First-principles data

M08-HX run on GeHfNa2Se4 (space group P2/m) finished: theoretical widest DOS gap near the Fermi level EF = 2.873 eV, theoretical HOMO-LUMO gap = 2.873 eV
HISS+SOC run on lanthanum diselenide (space group P2_1/c) finished: theoretical minimum direct band gap = 1.549 eV